DFT results

Formula & Case & Functional & Remark & Arrhenius activation energy of the forward reaction (250 °C) [eV] & Log10 of the rate constant of the forward reaction in s⁻¹ (250 °C) \\
\hline
a-MoO$_{3}$ with 4.1 OH/nm² (Mo native oxide model) & reaction C2H5O* → C2H4O + H* at a full inhibitor layer of ethanol (bound by EtOH + OH* → C2H5O* + H2O; 3.4 per nm²), 1.46 nm² periodic slab model & transition-state theory on HSE06-D3(BJ)//r2SCAN+rVV10 & r2SCAN+rVV10 missed its lab check on layers' densities and losses; an upper limit; from a constrained structure, not a true saddle; one patch of a glass that a learned potential made; with estimated vibrations & 1.18 & 2.1 \\